Simulation summary

Calculations on pyridine adsorbed on bare tetragonal SrTiO3(001), SrO-ended (undissociated, 0.83 molecules/nm²) with r2SCAN+rVV10 (remark: the real surface's reconstruction is left out) yield a shortest bond from adsorbate N to surface Sr of 2.78 Å.